At the MACE-MPA-0 (machine-learned potential) level, LiSc2BiO6 (R3) (R3 order with 12% unlike pairs) shows a bulk modulus of 86 GPa.